Relaxed structures from a DFT study of these cases:
- solid Pb(C12H20P)2 (C12H20P has SMILES CC(C)(C)c1ccc(C(C)(C)C)[p-]1); molecular crystal, an ordered model of a disordered crystal
- gaseous Pb(C12H20P)2 (C12H20P has SMILES CC(C)(C)c1ccc(C(C)(C)C)[p-]1); an ordered model of a disordered crystal

They can include metastable forms, forms that only their symmetry keeps from distorting, and reference structures, such as a clean host or a free molecule. Many lattices were held, and may come from another functional.

The crystal (Pb(C12H20P)2), relaxed in rev-vdW-DF2 with the lattice free:
{"group": "P2_1/c", "cell": {"a": 15.911, "b": 19.981, "c": 20.396, "beta": 127.81}, "sites": [["C", "4e", 0.0179, 0.6864, 0.0792], ["C", "4e", 0.0204, 0.2097, 0.1067], ["C", "4e", 0.0266, 0.5304, 0.9004], ["C", "4e", 0.0288, 0.7486, 0.1898], ["C", "4e", 0.0302, 0.0073, 0.8762], ["C", "4e", 0.0368, 0.196, 0.831], ["C", "4e", 0.0597, 0.2499, 0.2395], ["C", "4e", 0.0856, 0.1948, 0.7912], ["C", "4e", 0.0873, 0.7342, 0.154], ["C", "4e", 0.1066, 0.7011, 0.6241], ["C", "4e", 0.1073, 0.235, 0.1952], ["C", "4e", 0.1392, 0.5421, 0.5199], ["C", "4e", 0.1437, 0.5104, 0.946], ["C", "4e", 0.1442, 0.5017, 0.458], ["C", "4e", 0.1501, 0.04, 0.3922], ["C", "4e", 0.1602, 0.2026, 0.6911], ["C", "4e", 0.1642, 0.1089, 0.0323], ["C", "4e", 0.1842, 0.0237, 0.5287], ["C", "4e", 0.1921, 0.0673, 0.9929], ["C", "4e", 0.1922, 0.1796, 0.2438], ["C", "4e", 0.1949, 0.7001, 0.2186], ["C", "4e", 0.2099, 0.5412, 0.439], ["C", "4e", 0.2118, 0.5719, 0.9648], ["C", "4e", 0.2141, 0.1729, 0.0545], ["C", "4e", 0.2595, 0.0156, 0.7547], ["C", "4e", 0.2829, 0.1822, 0.0343], ["C", "4e", 0.2865, 0.5775, 0.9501], ["C", "4e", 0.306, 0.2229, 0.4671], ["C", "4e", 0.3064, 0.7093, 0.5742], ["C", "4e", 0.3129, 0.6833, 0.0124], ["C", "4e", 0.3325, 0.2031, 0.6002], ["C", "4e", 0.3427, 0.6394, 0.9762], ["C", "4e", 0.3461, 0.2459, 0.0509], ["C", "4e", 0.3468, 0.5831, 0.7813], ["C", "4e", 0.3661, 0.0352, 0.3287], ["C", "4e", 0.3665, 0.7495, 0.5507], ["C", "4e", 0.3721, 0.708, 0.4898], ["C", "4e", 0.3797, 0.0017, 0.8193], ["C", "4e", 0.3955, 0.5632, 0.3666], ["C", "4e", 0.3983, 0.5553, 0.2147], ["C", "4e", 0.4267, 0.5049, 0.2732], ["C", "4e", 0.4269, 0.5264, 0.8319], ["C", "4e", 0.4314, 0.0597, 0.8817], ["C", "4e", 0.4453, 0.5475, 0.1742], ["C", "4e", 0.4654, 0.2299, 0.1006], ["C", "4e", 0.4808, 0.7373, 0.1303], ["C", "4e", 0.4875, 0.5082, 0.7987], ["C", "4e", 0.4918, 0.0491, 0.5772], ["H", "4e", 0.0061, 0.6386, 0.0994], ["H", "4e", 0.007, 0.0419, 0.1505], ["H", "4e", 0.0075, 0.0528, 0.6608], ["H", "4e", 0.0186, 0.5671, 0.9368], ["H", "4e", 0.0203, 0.5356, 0.6134], ["H", "4e", 0.0209, 0.666, 0.3919], ["H", "4e", 0.0215, 0.5138, 0.1099], ["H", "4e", 0.0313, 0.6765, 0.5746], ["H", "4e", 0.0319, 0.0349, 0.8301], ["H", "4e", 0.0393, 0.7489, 0.4315], ["H", "4e", 0.0512, 0.1568, 0.8742], ["H", "4e", 0.0548, 0.1945, 0.0759], ["H", "4e", 0.0566, 0.676, 0.0502], ["H", "4e", 0.0609, 0.2088, 0.4677], ["H", "4e", 0.0933, 0.5158, 0.5361], ["H", "4e", 0.0983, 0.0833, 0.3771], ["H", "4e", 0.1011, 0.5911, 0.4933], ["H", "4e", 0.103, 0.161, 0.6586], ["H", "4e", 0.1077, 0.0947, 0.0438], ["H", "4e", 0.1239, 0.0173, 0.333], ["H", "4e", 0.1366, 0.0688, 0.5166], ["H", "4e", 0.1408, 0.1552, 0.8031], ["H", "4e", 0.1496, 0.7126, 0.599], ["H", "4e", 0.1547, 0.6652, 0.6756], ["H", "4e", 0.1565, 0.1334, 0.2466], ["H", "4e", 0.173, 0.5903, 0.4116], ["H", "4e", 0.1777, 0.5106, 0.0677], ["H", "4e", 0.1846, 0.6535, 0.2421], ["H", "4e", 0.1922, 0.2138, 0.6573], ["H", "4e", 0.1999, 0.2108, 0.0852], ["H", "4e", 0.2145, 0.5141, 0.3942], ["H", "4e", 0.2185, 0.5269, 0.2118], ["H", "4e", 0.2199, 0.5516, 0.5777], ["H", "4e", 0.2206, 0.2108, 0.429], ["H", "4e", 0.2231, 0.0239, 0.786], ["H", "4e", 0.2236, 0.6996, 0.5194], ["H", "4e", 0.2273, 0.1851, 0.7535], ["H", "4e", 0.2285, 0.1679, 0.2132], ["H", "4e", 0.2317, 0.0592, 0.4246], ["H", "4e", 0.2339, 0.6873, 0.1904], ["H", "4e", 0.2453, 0.0605, 0.7176], ["H", "4e", 0.2488, 0.7332, 0.2723], ["H", "4e", 0.2491, 0.1868, 0.5652], ["H", "4e", 0.2558, 0.1956, 0.3079], ["H", "4e", 0.2683, 0.0384, 0.5643], ["H", "4e", 0.2853, 0.568, 0.7163], ["H", "4e", 0.2916, 0.5498, 0.496], ["H", "4e", 0.2917, 0.6958, 0.4331], ["H", "4e", 0.3004, 0.5385, 0.9203], ["H", "4e", 0.3046, 0.7367, 0.6204], ["H", "4e", 0.3062, 0.0521, 0.2641], ["H", "4e", 0.3064, 0.5968, 0.8082], ["H", "4e", 0.3172, 0.2418, 0.9313], ["H", "4e", 0.3235, 0.0233, 0.3541], ["H", "4e", 0.342, 0.5956, 0.1986], ["H", "4e", 0.3458, 0.6609, 0.6018], ["H", "4e", 0.3502, 0.1766, 0.4769], ["H", "4e", 0.3549, 0.5594, 0.395], ["H", "4e", 0.359, 0.2238, 0.6603], ["H", "4e", 0.3631, 0.607, 0.3251], ["H", "4e", 0.3807, 0.1581, 0.6137], ["H", "4e", 0.3863, 0.6284, 0.7809], ["H", "4e", 0.3966, 0.0641, 0.9145], ["H", "4e", 0.4049, 0.6508, 0.97], ["H", "4e", 0.4143, 0.6605, 0.5188], ["H", "4e", 0.4149, 0.735, 0.4712], ["H", "4e", 0.4192, 0.1077, 0.8503], ["H", "4e", 0.42, 0.0775, 0.3647], ["H", "4e", 0.4294, 0.5823, 0.1264], ["H", "4e", 0.4317, 0.01, 0.5403], ["H", "4e", 0.4501, 0.0946, 0.5736], ["H", "4e", 0.4689, 0.5598, 0.9511], ["H", "4e", 0.4715, 0.2105, 0.3838], ["H", "4e", 0.4791, 0.2149, 0.8391], ["H", "4e", 0.4791, 0.1926, 0.0682], ["H", "4e", 0.4792, 0.7068, 0.1747], ["H", "4e", 0.4808, 0.5721, 0.4168], ["H", "4e", 0.4822, 0.5516, 0.5715], ["H", "4e", 0.4896, 0.7244, 0.8906], ["H", "4e", 0.4989, 0.21, 0.1628], ["P", "4e", 0.0296, 0.6946, 0.2606], ["P", "4e", 0.2109, 0.6466, 0.0134], ["P", "4e", 0.2842, 0.1091, 0.9836], ["P", "4e", 0.4854, 0.5544, 0.7224], ["Pb", "4e", 0.1297, 0.678, 0.8422], ["Pb", "4e", 0.3844, 0.0758, 0.1562]]}

A free molecule (24 C, 40 H, 2 P and 1 Pb atoms), relaxed in rev-vdW-DF2:
67
pbc="F F F"
H -2.643 -0.3 2.545
H -2.414 2.266 2.311
H 3.136 1.716 -0.879
H 3.565 1.044 1.581
H -4.733 -1.637 -0.641
H -4.716 -1.834 1.129
H -4.517 -3.262 0.072
H -2.352 -3.877 1.213
H -2.535 -2.503 2.325
H -1.034 -2.691 1.375
H -1.067 -2.441 -1.15
H -2.57 -1.972 -1.996
H -2.427 -3.588 -1.258
H -0.173 3.401 -1.18
H -1.472 3.008 -2.338
H -1.198 4.7 -1.846
H -2.47 4.405 1.658
H -0.763 4.119 1.224
H -1.672 5.453 0.466
H -3.924 3.304 -1.644
H -3.586 4.978 -1.114
H -4.329 3.808 0.015
H 1.121 -2.191 -2.901
H 0.784 -1.134 -4.294
H -0.09 -0.885 -2.761
H 4.119 0.12 -3.146
H 3.197 -0.531 -4.533
H 3.611 -1.588 -3.152
H 0.635 1.546 -2.721
H 2.354 1.983 -2.936
H 1.444 1.266 -4.283
H 1.402 -3.211 2.1
H 0.716 -1.841 3.014
H 1.785 -3.014 3.829
H 4.258 -3.046 3.386
H 4.974 -1.956 2.163
H 3.925 -3.3 1.648
H 2.234 0.108 3.748
H 3.998 -0.016 3.504
H 3.179 -1.125 4.624
Pb 0.152 0.437 0.514
C -2.505 0.187 1.575
C -2.397 1.601 1.445
C 2.83 0.746 -0.478
C 3.082 0.368 0.871
C -2.471 -0.503 0.353
C -2.259 2.039 0.126
C 2.208 -0.254 -1.244
C 2.649 -0.921 1.19
P -2.293 0.649 -1.014
P 1.92 -1.72 -0.246
C -4.271 -2.194 0.188
C -2.128 -2.806 1.348
C -2.165 -2.524 -1.132
C -1.2 3.657 -1.49
C -1.748 4.415 0.828
C -3.593 3.922 -0.796
C 0.884 -1.157 -3.197
C 3.31 -0.568 -3.436
C 1.583 1.239 -3.19
C 1.614 -2.47 2.886
C 4.076 -2.536 2.426
C 3.077 -0.598 3.662
C -2.738 -1.995 0.191
C -2.187 3.493 -0.321
C 1.982 -0.18 -2.749
C 2.841 -1.612 2.532

A free molecule (24 C, 40 H, 2 P and 1 Pb atoms), relaxed in rev-vdW-DF2:
67
pbc="F F F"
H 3.24 1.027 1.445
H 3.548 -1.526 1.166
H -2.704 -2.462 0.186
H -2.395 -1.811 2.67
H -0.01 2.602 -1.347
H 1.174 2.487 -2.68
H 0.914 4.041 -1.849
H 3.349 4.274 -1.334
H 3.686 2.728 -2.167
H 4.233 2.97 -0.488
H 1.63 4.379 0.513
H 2.502 3.121 1.416
H 0.767 2.914 1.044
H 4.592 -2.535 -2.243
H 4.756 -3.047 -0.546
H 4.292 -4.239 -1.792
H 0.834 -2.933 -2.414
H 2.282 -2.499 -3.357
H 2.027 -4.186 -2.84
H 2.649 -3.664 0.818
H 2.247 -4.859 -0.44
H 1.052 -3.621 0.026
H -2.519 0.743 -3.692
H -1.139 0.835 -2.569
H -2.641 1.736 -2.218
H -4.784 0.44 -1.617
H -4.752 -1.34 -1.527
H -4.592 -0.524 -3.11
H -1.083 -1.689 -2.406
H -2.566 -2.612 -2.025
H -2.428 -1.745 -3.571
H -1.309 2.863 2.601
H -0.04 1.741 3.159
H -1.009 2.653 4.346
H -3.774 2.317 3.057
H -3.413 2.064 4.789
H -4.22 0.781 3.841
H -0.689 -0.485 4.285
H -2.402 -0.803 4.671
H -1.54 0.519 5.488
Pb 0.153 -0.415 0.506
C 2.878 0.489 0.565
C 3.06 -0.912 0.404
C -2.53 -1.429 0.501
C -2.378 -1.068 1.869
C 2.242 1.11 -0.525
C 2.566 -1.413 -0.805
C -2.49 -0.339 -0.385
C -2.2 0.302 2.077
P 1.87 -0.095 -1.803
P -2.251 1.195 0.518
C 0.973 2.951 -1.701
C 3.419 3.182 -1.199
C 1.726 3.29 0.653
C 4.171 -3.192 -1.467
C 1.91 -3.133 -2.537
C 2.126 -3.805 -0.14
C -2.238 0.796 -2.628
C -4.324 -0.466 -2.042
C -2.181 -1.696 -2.498
C -1.049 2.127 3.378
C -3.456 1.573 3.803
C -1.653 -0.009 4.528
C 2.076 2.616 -0.685
C 2.679 -2.87 -1.234
C -2.788 -0.426 -1.876
C -2.077 0.983 3.433
